Computed values

Q: What does PBEsol ΔSCF on r²SCAN+rVV10 geometries give for a surface Si atom (bonded to H and 3 Si; 1.5 Å below the surface's top heavy atom; one of 4 alike) of OH- and H-passivated Si(100)-2×1 (one of each per dimer, OH lining one side of the row and H the other)?
A: The core-level Si 2p3/2 binding energy (from the vacuum level, calibrated to one measured line) is 103.86 eV and the core-level Si 2p3/2 binding-energy shift (relative to the substrate's own line) is 0.15 eV.

Q: What does PBEsol ΔSCF on r²SCAN+rVV10 geometries give for a surface Si atom (bonded to 3 O, and to F of the adsorbate; 1.4 Å below the adsorbate-free surface's top heavy atom) beside reacted F2 (split into F (on Si) and FHO (with OH from the slab, with no bond to the surface)) on α-cristobalite SiO2(101) surface with 4.9 single silanol groups per nm² (coverage 0.61 per nm²) (remark: its lab check passed, but had no case like this; other products may be lower)?
A: The core-level Si 2p3/2 binding energy (from the vacuum level of the adsorbate-free surface, calibrated to one measured line) is 108.81 eV and the core-level Si 2p3/2 binding-energy shift (relative to the substrate's own line) is 0.41 eV.

Q: What does PBEsol ΔSCF on r²SCAN+rVV10 geometries give for a surface Si atom (bonded to 3 Co and 3 Si, and to Br of the adsorbate; 0.1 Å below the adsorbate-free surface's top heavy atom) beside adsorbed atomic Br on CoSi2(111) (bare, Si-Co-Si termination) (coverage 0.91 per nm²) (remark: its lab check passed, but had no case like this)?
A: The core-level Si 2p3/2 binding energy (from the Fermi level, calibrated to one measured line) is 99.58 eV and the core-level Si 2p3/2 binding-energy shift (relative to the substrate's own line) is 0.00 eV.

Q: What does r²SCAN ΔSCF on r²SCAN+rVV10 geometries give for a surface Si atom (bonded to 4 Ni and Si, and to B of the adsorbate; 0.1 Å above the adsorbate-free surface's top heavy atom) beside reacted B2H6 (split into B2H5 (on Ni and Si) and H (on Si)) on NiSi(010) (clean surface, Pnma indexing, b = shortest axis) (coverage 0.89 per nm²) (remark: its lab check passed, but had no case like this; the thin slab distorts; the surface is metastable, as it has a lower form; other products may be lower)?
A: The core-level Si 2p3/2 binding energy (from the Fermi level, calibrated to one measured line) is 99.10 eV, the core-level Si 2p3/2 binding-energy shift (relative to the substrate's own line) is -0.46 eV, the initial-state part of the Si 2p3/2 shift (relative to the substrate's own line) is -0.42 eV and the final-state (screening) part of the Si 2p3/2 shift (relative to the substrate's own line) is -0.04 eV.